First-principles data

We ran harmonic transition-state theory on RPBE//rev-vdW-DF2 on the elementary step RhF6* → RhF5* + F* on Al-covered Rh(111) with 11.9 preadsorbed Al atoms per nm² (1.01 nm² cell) (remark: it may split as it lands; the search may have missed a lower arrangement of the layer; may be too fast, as any rise to the separated fragments isn't counted; further bonds break past the saddle) and found that its log₁₀ of the forward rate constant k_f (s⁻¹) at 200 °C is 11.8, its log₁₀ of the forward rate constant k_f (s⁻¹) at 300 °C is 11.9 and its log₁₀ of the forward rate constant k_f (s⁻¹) at 400 °C is 12.0. We ran r2SCAN+rVV10//rev-vdW-DF2 on cyclo[CH(SiCl3)CHCHCHCH] in the adsorbed state on the (210) facet of HfSi terminated by silicon (Miller indices for b < c < a) (remark: the same calculation in rev-vdW-DF2 missed its lab check) and found that its adsorption energy (negative values indicate binding) is -1.20 eV and its formation energy w.r.t. HCl(g) + SiH4(g) + CH4(g) + H2(g) is 2.88 eV. When an O vacancy near the interface of amorphous HfO2 on amorphous SiO2 (1.3 Å into the amorphous HfO2 from interface 2, total charge +1, reaction: H in the O vacancy → the vacancy + H on a nearby anion) is calculated with DFT (r2SCAN) (remark: one path at one site in one model; not checked against measurements), the energy barrier from the initial state to the transition state is 2.94 eV, the E_a,rev is 0.19 eV and the energy change of the reaction (products minus reactants) is 2.75 eV. When an O atom (bonded to 3 Ga; 3.36 Å from the defect) at an O vacancy (charge 0; the missing O was bonded to 1 In and 2 Ga; nearest metals In at 1.8 Å, Ga at 1.8 Å, Ga at 3.0 Å, Ga at 3.1 Å and Ga at 3.5 Å) in amorphous indium gallium oxide with an atomic In:Ga ratio of 1:5 is calculated with HSE06 on r2SCAN geometries (remark: such values missed their lab check; a learned potential made the glass), the ¹⁷O quadrupole coupling C_Q (eQV_zz/h) is 6.09 MHz.